Relaxed structures from a DFT study of interstitial Na at the threading screw (c-type) dislocation in AlN (P63mc)

They can include metastable forms and reference structures, such as a clean host or a free molecule. Learned potentials proposed many of the starting structures, and made any amorphous part.

The defect in the dipole's cell (Al336N336Na, charge -1), relaxed in r2SCAN:
673
Lattice="17.0646 -18.8737 2.4891 20.2065 18.8737 -2.4891 0 0 9.9566" pbc="T T T"
N 26.637 11.694 -1.43
N 15.845 14.319 -1.363
N 17.377 11.666 -1.344
N 20.452 11.697 -1.22
N 23.542 11.709 -1.248
N 18.904 14.409 -1.138
N 22 14.412 -1.077
Al 14.228 9.879 -1.014
Al 26.661 9.888 -0.885
Al 15.796 7.217 -0.811
Al 17.348 9.88 -0.767
Al 15.797 12.535 -0.843
N 20.443 17.116 -0.849
Al 25.086 7.22 -0.743
Al 20.445 9.893 -0.657
Al 23.546 9.903 -0.695
Al 25.112 12.584 -0.69
Al 18.893 7.19 -0.634
Al 21.995 7.196 -0.608
Al 18.892 12.59 -0.645
Al 21.998 12.593 -0.592
Al 17.327 15.285 -0.575
Al 17.34 4.503 -0.533
Al 23.56 4.499 -0.482
Al 20.443 4.5 -0.434
Al 20.443 15.286 -0.43
Al 18.891 1.81 -0.194
Al 21.988 1.809 -0.161
Al 25.119 1.778 -0.218
N 4.919 4.51 -0.121
Al 1.811 0.887 0.049
Al 17.317 -0.878 0.125
Al 20.434 -0.881 0.131
Al 4.9 0.883 0.068
Al 32.864 0.923 0.09
Al 35.989 0.881 0.066
N 32.83 4.501 0.137
N 7.98 4.614 0.095
Al 14.122 -0.921 0.215
Al 23.541 -0.878 0.2
Al 7.938 0.926 0.241
N 9.331 2.075 0.169
N 28.049 -2.043 0.313
Al 26.604 -0.877 0.4
N 9.595 7.202 0.414
Al 15.773 -3.575 0.511
Al 6.454 3.595 0.472
N 11.068 -4.494 0.598
Al 25.079 -3.591 0.611
N 29.678 4.42 0.634
N 11.155 4.5 0.597
N 11.151 9.881 0.566
N 29.773 -4.527 0.703
Al 11.057 1.494 0.676
Al 12.668 -3.527 0.829
Al 31.309 3.491 0.785
Al 7.977 6.346 0.814
N 12.704 7.197 0.773
Al 26.605 -6.338 0.941
Al 9.445 3.769 0.884
N 28.181 7.184 0.857
N 14.255 9.885 0.887
N 7.974 -4.481 1.044
Al 28.094 -3.727 1.041
N 31.475 -1.969 1.031
Al 29.699 -1.384 0.957
N 12.865 1.958 1.05
N 26.628 9.879 1.015
N 14.274 4.549 1.113
N 26.587 4.496 1.148
N 15.81 7.203 1.089
N 17.358 9.891 1.132
N 15.811 12.579 1.051
Al 11.131 -6.28 1.172
N 9.558 -1.737 1.211
Al 29.769 6.24 1.226
Al 11.114 6.299 1.179
N 25.057 7.204 1.152
N 20.441 9.899 1.244
N 23.529 9.907 1.205
N 25.087 12.6 1.212
Al 9.569 -8.983 1.301
Al 29.735 -6.316 1.291
N 4.896 -4.468 1.328
N 18.891 7.181 1.266
N 21.979 7.19 1.294
Al 12.669 8.99 1.332
N 18.9 12.61 1.254
N 21.991 12.61 1.308
N 17.351 15.322 1.32
N 17.335 4.471 1.366
N 23.515 4.482 1.42
Al 28.219 8.971 1.448
Al 8.012 -6.297 1.539
Al 9.562 -3.618 1.502
N 6.427 -1.771 1.512
N 34.394 -1.734 1.536
N 20.426 4.475 1.467
Al 14.225 11.677 1.474
N 20.447 15.311 1.468
Al 31.321 -3.695 1.595
N 3.346 -1.764 1.639
N 15.758 1.745 1.603
Al 12.698 3.676 1.571
Al 14.231 6.339 1.589
Al 26.638 6.307 1.631
Al 15.785 8.999 1.627
N 18.861 1.768 1.707
N 21.942 1.77 1.741
N 24.965 1.754 1.684
Al 28.105 3.617 1.74
Al 25.094 8.992 1.714
Al 17.341 11.681 1.735
Al 26.649 11.651 1.652
Al 15.781 14.37 1.698
Al 17.33 6.293 1.829
Al 18.89 8.986 1.803
Al 21.993 8.993 1.836
Al 23.547 11.691 1.83
Al 6.464 -3.607 1.9
N 1.804 0.93 1.948
N 27.905 1.778 1.935
Al 15.766 3.604 1.936
Al 20.437 6.293 1.932
Al 23.541 6.296 1.88
Al 20.441 11.691 1.857
Al 18.879 14.391 1.937
Al 3.351 -3.595 2.05
N 17.302 -0.931 2.021
N 20.425 -0.926 2.034
N 4.902 0.932 1.973
N 35.959 0.94 1.958
N 32.749 1.028 2.015
Al 25.074 3.589 2.006
Al 21.994 14.385 2
N 14.095 -0.977 2.136
N 23.537 -0.935 2.111
Al 32.787 -0.89 2.135
N 7.942 0.939 2.105
Al 18.876 3.6 2.106
Al 21.981 3.602 2.134
Al 7.885 -0.888 2.211
Al 10.68 -0.733 2.192
Al 14.129 0.945 2.207
Al 20.435 17.076 2.228
N 18.878 -14.367 2.3
N 18.874 -3.609 2.292
N 21.987 -3.613 2.333
N 26.63 -0.985 2.303
Al 1.792 -0.904 2.335
Al 4.89 -0.909 2.313
Al 35.944 -0.9 2.308
Al 29.237 0.586 2.267
N 15.76 -14.358 2.364
N 15.755 -3.615 2.406
Al 17.307 0.909 2.367
Al 20.41 0.91 2.421
Al 26.41 0.85 2.447
N 10.963 0.985 2.428
N 6.472 3.621 2.377
N 17.323 -11.678 2.491
N 20.432 -11.674 2.477
N 18.879 -8.983 2.522
N 17.323 -6.294 2.504
N 20.432 -6.292 2.467
N 25.095 -3.635 2.515
Al 23.478 0.912 2.454
N 23.525 -11.646 2.61
N 15.772 -8.993 2.623
N 21.983 -8.976 2.57
N 23.544 -6.304 2.582
Al 3.355 1.785 2.645
N 14.207 -11.669 2.657
N 14.212 -6.333 2.692
N 12.64 -3.68 2.734
Al 15.745 -1.766 2.75
Al 18.873 -1.78 2.703
Al 21.985 -1.783 2.747
Al 34.395 1.794 2.678
N 9.55 3.691 2.742
N 31.295 3.68 2.718
N 8.022 6.323 2.713
Al 17.324 -15.287 2.826
Al 20.424 -15.292 2.831
N 25.099 -8.997 2.761
N 26.647 -6.33 2.841
N 29.724 -1.152 2.821
Al 6.434 1.785 2.761
N 12.644 -8.985 2.869
N 28.177 -3.691 2.936
Al 25.086 -1.799 2.906
Al 14.225 -15.282 2.96
Al 18.879 -12.591 3.013
N 11.077 -11.68 2.964
Al 17.332 -4.475 2.988
Al 20.431 -4.475 2.952
Al 9.49 1.844 3.04
Al 4.909 4.487 2.954
Al 15.779 -12.586 3.098
Al 21.971 -12.586 3.075
Al 17.337 -9.892 3.135
Al 20.428 -9.884 3.112
Al 18.884 -7.18 3.085
Al 21.975 -7.176 3.129
N 11.084 -6.298 3.073
Al 23.528 -4.486 3.065
N 11.154 6.272 3.079
N 29.745 6.34 3.124
Al 23.513 -9.871 3.24
N 9.532 -8.987 3.2
Al 15.793 -7.199 3.195
N 29.774 -6.305 3.19
Al 14.246 -4.535 3.184
Al 7.975 4.519 3.227
Al 32.895 4.546 3.169
N 12.704 8.966 3.232
Al 12.669 -12.585 3.328
Al 14.231 -9.885 3.305
Al 25.067 -7.201 3.319
Al 12.732 -1.958 3.325
Al 28.164 -1.871 3.346
Al 31.345 1.972 3.343
N 28.188 9.001 3.349
N 7.954 -6.327 3.439
Al 26.59 -4.53 3.365
N 9.423 -3.724 3.372
N 14.263 11.661 3.373
Al 26.629 -9.882 3.495
Al 12.679 -7.198 3.47
N 31.325 -3.59 3.482
N 12.667 3.517 3.469
N 14.245 6.268 3.484
N 26.584 6.365 3.527
Al 9.562 7.189 3.485
N 15.806 8.969 3.525
Al 11.119 -9.899 3.6
Al 28.181 -7.198 3.617
N 28.092 3.843 3.575
N 25.068 9.014 3.613
Al 11.118 9.88 3.646
N 17.371 11.667 3.63
N 26.631 11.679 3.552
N 15.851 14.35 3.583
Al 11.101 -4.511 3.662
Al 11.07 4.492 3.694
Al 29.759 4.576 3.73
N 17.343 6.265 3.727
N 18.903 8.972 3.701
N 21.989 8.989 3.737
N 23.541 11.709 3.73
Al 9.564 -7.21 3.824
Al 29.722 -4.519 3.787
N 6.426 -3.574 3.809
N 10.966 -1.38 3.796
N 15.782 3.56 3.826
N 20.437 6.273 3.831
N 23.523 6.282 3.782
N 20.453 11.693 3.758
N 18.911 14.397 3.839
N 3.336 -3.568 3.95
N 29.696 1.296 3.857
N 25.059 3.57 3.908
Al 12.659 7.185 3.863
Al 28.206 7.205 3.93
N 22.005 14.41 3.901
N 32.808 -0.811 4.039
N 18.879 3.572 4.004
N 21.972 3.573 4.033
Al 14.224 9.874 3.966
Al 31.136 -1.773 4.135
N 7.905 -0.87 4.058
N 14.122 0.864 4.122
Al 27.965 2.02 4.127
Al 26.656 9.881 4.096
Al 15.794 12.555 4.118
N 20.463 17.109 4.129
Al 7.964 -4.595 4.159
Al 9.287 -2.056 4.198
N 1.792 -0.874 4.234
N 4.88 -0.875 4.212
N 35.952 -0.865 4.204
Al 14.194 4.484 4.167
Al 15.773 7.186 4.166
Al 25.076 7.234 4.238
Al 17.339 9.875 4.208
N 26.51 0.815 4.302
N 17.305 0.876 4.259
N 20.418 0.879 4.319
Al 12.46 1.765 4.283
Al 26.572 4.625 4.258
Al 18.882 7.185 4.342
Al 20.441 9.889 4.321
Al 23.542 9.906 4.284
Al 18.892 12.581 4.332
Al 25.112 12.586 4.288
Al 4.896 -4.501 4.406
N 23.505 0.878 4.355
Al 17.311 4.492 4.442
Al 21.988 7.196 4.372
Al 21.998 12.592 4.386
Al 17.34 15.266 4.405
N 3.392 1.814 4.544
Al 20.43 4.498 4.544
Al 23.539 4.499 4.498
Al 20.449 15.28 4.546
Al 6.429 -1.809 4.646
N 15.81 -1.821 4.645
N 18.9 -1.808 4.602
N 22.017 -1.81 4.649
Al 34.346 -1.786 4.588
Al 15.706 1.802 4.622
N 34.49 1.862 4.565
N 20.43 -15.258 4.731
N 17.321 -15.249 4.725
Al 3.341 -1.805 4.723
N 6.524 1.808 4.662
N 25.167 -1.822 4.812
Al 18.859 1.808 4.778
Al 21.969 1.812 4.827
Al 25.069 1.81 4.817
N 14.21 -15.228 4.851
N 18.883 -12.571 4.912
N 17.339 -4.501 4.887
N 20.449 -4.494 4.853
N 9.705 1.852 4.897
N 4.946 4.501 4.857
N 15.771 -12.559 4.997
N 21.988 -12.569 4.976
N 17.336 -9.886 5.034
N 20.44 -9.879 5.013
N 18.89 -7.188 4.986
N 21.998 -7.185 5.03
N 23.569 -4.501 4.968
Al 1.83 0.889 5.024
Al 36.015 0.9 5.02
Al 17.317 -17.081 5.123
N 23.543 -9.876 5.139
N 15.795 -7.217 5.093
N 14.272 -4.606 5.08
Al 17.353 -0.881 5.094
Al 20.453 -0.881 5.111
Al 4.939 0.881 5.057
N 8.06 4.511 5.117
N 32.945 4.677 5.061
N 12.66 -12.519 5.214
N 14.217 -9.862 5.202
N 25.108 -7.204 5.217
N 12.913 -2.069 5.159
Al 14.308 -0.925 5.241
Al 23.573 -0.878 5.184
Al 8.132 0.919 5.169
Al 33.004 0.948 5.157
N 31.626 2.162 5.201
N 26.679 -4.517 5.256
N 28.406 -1.786 5.287
Al 15.779 -14.382 5.449
Al 18.878 -14.389 5.378
N 26.662 -9.895 5.394
N 12.654 -7.191 5.371
Al 18.896 -3.573 5.372
Al 21.999 -3.573 5.413
Al 26.714 -0.842 5.388
N 9.608 7.189 5.383
N 11.097 -9.864 5.498
N 28.224 -7.212 5.516
Al 20.44 -6.271 5.546
Al 15.798 -3.591 5.472
Al 6.48 3.577 5.466
N 11.151 9.871 5.544
Al 17.338 -11.688 5.57
Al 20.43 -11.684 5.556
Al 18.888 -8.98 5.6
Al 17.346 -6.28 5.578
N 11.09 -4.494 5.562
Al 25.101 -3.571 5.61
N 11.178 4.495 5.588
N 29.766 4.596 5.599
Al 14.239 -11.664 5.727
Al 23.514 -11.671 5.698
Al 15.801 -8.994 5.702
Al 21.979 -8.973 5.651
N 9.537 -7.19 5.724
Al 23.539 -6.275 5.663
N 29.797 -4.533 5.678
Al 11.181 -1.502 5.652
Al 29.869 1.544 5.664
Al 25.079 -8.988 5.839
Al 14.272 -6.341 5.784
Al 9.58 3.521 5.805
Al 31.453 3.884 5.833
Al 8.017 6.289 5.784
N 12.701 7.182 5.759
N 28.173 7.228 5.835
Al 12.682 -8.983 5.945
Al 26.636 -6.297 5.916
Al 12.801 -3.768 5.864
N 14.256 9.868 5.864
Al 11.127 -11.66 6.036
Al 28.202 -3.582 5.975
N 9.372 -1.957 6.011
N 14.263 4.48 6.049
N 26.633 9.914 5.996
N 15.84 12.525 6.018
Al 11.128 -6.297 6.136
N 7.963 -4.546 6.063
N 31.373 -1.828 6.079
N 28.104 1.966 6.064
N 26.537 4.59 6.117
N 15.805 7.18 6.061
N 25.055 7.235 6.135
N 17.364 9.868 6.106
N 12.681 1.734 6.216
Al 11.111 6.278 6.168
Al 29.78 6.348 6.234
N 18.895 7.175 6.242
N 20.445 9.896 6.222
N 23.529 9.919 6.183
N 18.909 12.598 6.234
N 25.096 12.616 6.188
Al 9.57 -8.988 6.276
Al 29.736 -6.308 6.28
N 4.897 -4.464 6.305
N 17.338 4.473 6.344
N 21.982 7.191 6.271
Al 12.67 8.978 6.311
N 21.997 12.613 6.286
N 17.367 15.296 6.315
N 20.436 4.473 6.445
N 23.526 4.478 6.398
Al 28.218 9.007 6.431
Al 14.233 11.658 6.445
N 20.46 15.308 6.446
Al 8.007 -6.338 6.54
Al 9.541 -3.679 6.53
Al 31.322 -3.654 6.499
N 34.432 -1.779 6.491
N 6.476 -1.744 6.543
N 15.814 1.774 6.526
Al 12.678 3.615 6.504
Al 28.155 3.725 6.519
Al 14.226 6.294 6.543
N 3.365 -1.763 6.624
Al 26.635 6.352 6.644
Al 15.785 8.981 6.6
Al 26.669 11.693 6.631
Al 29.862 -1.009 6.665
N 18.891 1.771 6.678
N 21.995 1.771 6.724
N 25.123 1.765 6.709
Al 25.096 9.017 6.697
Al 17.359 11.65 6.713
Al 15.836 14.275 6.693
Al 17.332 6.292 6.807
Al 18.897 8.977 6.781
Al 21.998 8.995 6.814
Al 20.45 11.687 6.836
Al 23.556 11.701 6.808
Al 6.471 -3.603 6.879
N 1.846 0.928 6.924
N 36.052 0.938 6.921
Al 15.775 3.608 6.913
Al 20.443 6.291 6.91
Al 23.548 6.301 6.856
Al 18.9 14.379 6.918
N 17.355 -17.047 7.017
Al 3.357 -3.595 7.032
N 17.349 -0.929 6.999
N 20.456 -0.923 7.011
N 4.953 0.932 6.952
N 33.108 0.911 6.997
Al 25.112 3.623 7.007
Al 22.008 14.387 6.979
N 14.3 -0.942 7.108
N 23.582 -0.927 7.08
Al 32.891 -0.911 7.112
N 8.155 0.977 7.089
Al 18.886 3.602 7.081
Al 21.997 3.603 7.117
Al 8.107 -0.946 7.156
Al 11.581 0.705 7.194
Al 14.366 0.883 7.221
Al 20.454 17.074 7.204
N 18.895 -14.366 7.279
N 15.788 -14.346 7.349
N 18.892 -3.606 7.272
N 22.004 -3.607 7.312
N 26.771 -0.962 7.279
Al 1.811 -0.905 7.313
Al 4.928 -0.908 7.296
Al 35.969 -0.903 7.27
N 30.221 0.75 7.259
Al 17.354 0.912 7.341
N 20.442 -6.291 7.446
N 15.78 -3.616 7.378
N 11.267 -1.011 7.421
Al 20.449 0.914 7.397
Al 23.57 0.921 7.43
Al 26.757 0.981 7.44
N 6.496 3.617 7.361
N 17.338 -11.67 7.469
N 20.445 -11.677 7.457
N 18.888 -8.982 7.501
N 21.994 -8.983 7.55
N 17.335 -6.293 7.479
N 25.119 -3.609 7.502
N 23.55 -11.677 7.594
N 14.242 -11.613 7.627
N 15.787 -8.975 7.601
N 23.553 -6.298 7.561
Al 3.39 1.785 7.62
N 25.103 -9.005 7.736
N 14.23 -6.315 7.684
N 12.697 -3.694 7.724
Al 18.903 -1.776 7.685
Al 22.016 -1.773 7.724
Al 6.51 1.767 7.696
Al 34.549 1.795 7.695
Al 31.619 1.909 7.667
N 9.609 3.676 7.71
N 31.357 3.754 7.676
N 8.035 6.333 7.675
Al 17.341 -15.284 7.806
Al 20.442 -15.293 7.808
N 12.655 -8.961 7.846
N 26.652 -6.344 7.807
Al 15.817 -1.782 7.771
Al 14.238 -15.251 7.923
N 11.099 -11.625 7.943
Al 20.445 -4.473 7.931
N 28.21 -3.716 7.859
Al 25.141 -1.746 7.873
Al 4.922 4.48 7.936
Al 18.889 -12.59 7.991
N 11.088 -6.269 8.037
Al 17.347 -4.477 7.963
Al 23.544 -4.473 8.045
Al 12.757 -1.852 8.035
Al 15.791 -12.57 8.07
Al 21.984 -12.595 8.057
Al 17.345 -9.885 8.114
Al 20.436 -9.886 8.091
Al 18.892 -7.179 8.064
Al 21.984 -7.178 8.107
N 11.158 6.295 8.07
N 29.761 6.352 8.128
Al 23.525 -9.89 8.216
N 9.534 -8.955 8.179
Al 15.807 -7.188 8.182
N 29.773 -6.329 8.179
Al 14.276 -4.516 8.211
Al 8.004 4.533 8.156
Al 32.921 4.546 8.202
N 12.706 8.977 8.21
Al 12.722 -12.486 8.317
Al 14.248 -9.85 8.285
Al 25.071 -7.207 8.292
Al 26.61 -4.545 8.309
Al 9.522 1.954 8.294
N 28.141 3.823 8.326
N 28.188 9.003 8.33
N 14.265 11.661 8.345
Al 12.686 -7.177 8.443
N 7.992 -6.263 8.436
N 31.42 -3.768 8.388
N 9.574 -3.522 8.428
Al 28.117 -1.973 8.432
N 12.819 3.72 8.373
N 14.285 6.323 8.444
Al 26.63 -9.897 8.471
N 29.879 -1.404 8.519
N 26.598 6.348 8.534
Al 9.563 7.192 8.469
N 15.817 8.988 8.501
Al 11.128 -9.857 8.582
Al 28.179 -7.21 8.599
N 25.073 9.013 8.594
Al 11.117 9.876 8.624
Al 11.172 -4.493 8.661
Al 29.747 -4.535 8.749
Al 11.143 4.509 8.655
Al 29.756 4.532 8.652
N 17.355 6.275 8.709
N 18.908 8.974 8.681
N 21.992 8.99 8.715
Al 9.58 -7.181 8.816
N 6.455 -3.557 8.77
N 11.283 1.365 8.785
N 15.812 3.573 8.823
N 20.443 6.275 8.809
N 23.526 6.283 8.755
Al 12.676 7.2 8.829
N 3.354 -3.566 8.93
N 25.081 3.577 8.899
Al 28.216 7.2 8.914
N 32.887 -0.886 8.991
N 18.897 3.573 8.98
N 21.985 3.577 9.014
Al 8.043 -4.483 9.119
N 8.116 -0.864 9.071
Al 30.196 0.369 9.106
N 14.341 0.865 9.066
Al 31.489 -2.093 9.154
Al 9.78 -1.765 9.227
N 1.812 -0.875 9.213
N 4.933 -0.873 9.189
N 35.976 -0.87 9.173
N 17.358 0.877 9.239
Al 12.958 2.052 9.196
Al 26.683 4.538 9.186
Al 14.275 4.591 9.166
N 26.572 0.758 9.311
N 20.434 0.879 9.293
N 23.512 0.871 9.314
Al 4.924 -4.486 9.382
N 3.362 1.815 9.518
Al 6.532 -1.8 9.565
N 18.872 -1.806 9.585
N 21.991 -1.812 9.624
Al 34.404 -1.8 9.589
N 6.443 1.825 9.591
N 31.334 1.804 9.572
N 34.441 1.825 9.595
Na 28.344 2.043 9.643
N 20.446 -15.258 9.708
N 17.34 -15.25 9.708
Al 3.374 -1.802 9.694
N 15.733 -1.805 9.672
Al 15.811 1.808 9.665
N 14.23 -15.236 9.831
N 20.434 -4.494 9.831
N 25.091 -1.845 9.769
N 18.887 -12.567 9.891
N 17.314 -4.492 9.865
N 23.545 -4.513 9.944
N 12.552 -1.852 9.892
N 15.777 -12.552 9.971
N 21.993 -12.574 9.956
N 17.33 -9.875 10.014
N 20.436 -9.879 9.991
N 18.879 -7.183 9.965
N 21.987 -7.189 10.006
Al 17.368 -17.083 10.104
N 23.537 -9.882 10.113
N 15.771 -7.185 10.079
N 14.194 -4.507 10.102
N 12.681 -12.517 10.218
N 14.217 -9.853 10.185
N 25.087 -7.228 10.191
N 26.621 -4.6 10.208
N 12.641 -7.179 10.341
Al 18.88 -3.572 10.349
Al 15.793 -14.373 10.419
Al 18.891 -14.386 10.357
N 26.66 -9.895 10.373
Al 21.985 -3.575 10.389
Al 17.34 -11.681 10.547
Al 20.433 -11.684 10.534
N 11.099 -9.857 10.48
N 28.214 -7.22 10.5
Al 20.432 -6.271 10.523
Al 18.885 -8.976 10.579
Al 21.976 -8.975 10.626
Al 17.335 -6.271 10.561
Al 23.528 -6.284 10.637
Al 14.252 -11.655 10.717
Al 23.519 -11.674 10.668
Al 15.793 -8.975 10.683
N 9.54 -7.18 10.713
Al 25.07 -9.001 10.817
Al 14.232 -6.286 10.757
Al 12.682 -8.97 10.926
Al 11.137 -11.655 11.025
N 17.328 -17.056 12.005
